{"compound": "C diffusion along the coherent interface of Ir(111) with Ru(0001)", "system": "coincidence lattice with 1:1 surface cells, θ = 0°, ε(Ru) = 0.5%, 0.5%", "method": "GGA-PBEsol", "remark": "the same calculation in r2SCAN missed its lab check; an idealized interface", "substitutional C energy relative to the most stable C site there [eV]": 2.10, "interstitial C energy relative to the most stable C site there [eV]": 0.00}
{"compound": "C diffusion along the coincidence interface of Cu(111) with Al-terminated α-Al2O3(0001)", "system": "matched at 13:4 surface cells, rotated by 13.9°, Al2O3 strained by -4.2% and -4.2%", "method": "RPBE", "remark": "the same calculation in r2SCAN missed its lab check; an idealized interface; the cell's two interfaces act on each other across the thin layer", "substitutional C energy relative to the most stable C site there [eV]": 0.21, "interstitial C energy relative to the most stable C site there [eV]": 0.00}
{"compound": "lattice diffusion of C in Cu", "method": "RPBE+D4", "remark": "the same calculation in r2SCAN missed its lab check", "substitutional C energy relative to the most stable C site there [eV]": 1.38, "interstitial C energy relative to the most stable C site there [eV]": 0.00}
{"compound": "interfacial diffusion of C at the Mo(110)/TaN(0001) coincidence interface with Ta-terminated WC-type TaN", "system": "coincidence-site match of 15:14 surface cells, θ = 0.4°, TaN strain 1.4%, -0.7%", "method": "GGA-PBEsol", "remark": "the same calculation in r2SCAN missed its lab check; an idealized interface", "substitutional C energy relative to the most stable C site there [eV]": 3.06, "interstitial C energy relative to the most stable C site there [eV]": 0.00}